Crystal; Space group; System; observed; Method; Remark; Result
Al6Cd4O13; Iba2; -; -; r2SCAN; -; magnetic moment per atom 0.00 μB/atom
CuNd2CsSe4; Cmcm; gap: HSE06, wavelength: 589, thickness: 500; -; an independent-particle absorption spectrum (r2SCAN, shifted to HSE06's gap); 4f levels left out; "computed offset of the absorption edge above Eg 1.17 eV; n(589 nm) 2.72; birefringence (λ = 589 nm) 0.214"
PbTiI6; P-3m1; -; -; r2SCAN+rVV10; -; "ρ 4.75 g/cc; signed distance to the hull of all other phases (positive above) 17 meV atom⁻¹; energy of cohesion 2.88 eV/atom"
diindium trisulfide; Pbcn; -; In2S3 (β, I41/amd): density = 4.61 g/cm³; PBEsol; -; "ρ 5.09 g/cc; signed distance to the hull of all other phases (positive above) 29 meV atom⁻¹"
Al3ScC3; P63/mmc; -; -; r2SCAN; -; magnetic moment per atom 0.00 μB/atom
NbKO2; P63/mmc; gap: HSE06, wavelength: 589, thickness: 500; -; an independent-particle absorption spectrum (r2SCAN, shifted to HSE06's gap); -; "computed offset of the absorption edge above Eg 0.43 eV; n(589 nm) 3.17; birefringence (λ = 589 nm) 1.380"
ordered Hg0.5Cd0.5Te; I-42d; -; -; r2SCAN+rVV10; -; "rigidity modulus 13 GPa; Young modulus 36 GPa"
Ta2Th2C3 (001) surface; C2/m; -; -; PBEsol; -; work function φ 2.66 eV
BaCs2SiO4 (112) surface; Cmce; -; -; r2SCAN; -; valence band maximum below the vacuum level 3.05 eV
SnAu2SrSe4; C2221; -; -; r2SCAN; -; magnetic moment per atom 0.00 μB/atom
In11Ni9RbCs; R3m; -; -; r2SCAN+rVV10; -; "particle elongation (Gibbs–Wulff construction) 1; flatness of the equilibrium crystal habit 2.57; largest {hkl} Wulff area fraction 51 %; area-averaged γ of the equilibrium crystal shape (ECS) 0.66 J m-2; nanoparticle formation energy (size 5 nm) -0.024 eV/atom; sphericity of the equilibrium crystal shape 0.80"
hexagonal pentatitanium trisilicide; -; face: (0 0 1); -; a learned potential, on slabs that it relaxed and DFT didn't; -; "average surface energy of the equilibrium crystal shape from slabs relaxed with a machine-learned potential rather than DFT 2.47 J m-2; percentage area of the dominant form in the equilibrium habit, from slabs optimised with a machine-learned interatomic potential and not DFT 30 %; Wulff shape flatness (MLIP-relaxed slabs, no DFT relaxation) 1.15; equilibrium morphology elongation (slabs optimised with an ML potential, not with DFT) 1; Wulff shape sphericity (MLIP-relaxed slabs, no DFT relaxation) 0.97; relative area of the {001} form in the equilibrium morphology (slabs optimised with a machine-learning force field, not by DFT) 2 %"
Sn14Te13S; R-3; -; -; HSEsol; -; formation enthalpy -0.27 eV/atom
Be2HfMg3B26; P-1; -; -; r2SCAN+rVV10; -; "ρ 3.44 g/cc; signed distance to the hull of all other phases (positive above) 97 meV atom⁻¹; energy of cohesion 5.89 eV/atom"
ordered CdTe0.75Se0.25; Pmn21; -; -; r2SCAN; -; volume per atom 33.5 A^3/atom
Ce3Si6N11; P4bm; -; -; r2SCAN; -; "ρ 4.95 g/cc; signed distance to the hull of all other phases (positive above) -27 meV atom⁻¹; energy of cohesion 6.13 eV/atom"